DFT results

ZrCl4 adsorbate on the clean (0001) surface of rhenium (adsorbed as the whole molecule, 0.95 per square nanometre) was studied in rev-vdW-DF2, where its minimum Zr-Re distance between adsorbate Zr and surface Re equals 2.71 Å.